r2SCAN on HSE06 geometries run on wurtzite gallium mononitride [#186], point defect Be_Ga, charge 0, spin 1/2, about C3v symmetry, nucleus: Ga with 4 N at 1.95 Å, 2.98 Å from the atom with the most spin finished: ⁶⁹Ga nuclear quadrupole coupling eQV_zz/h = 1.45 MHz, local spin population from Voronoi analysis = -0.004 electrons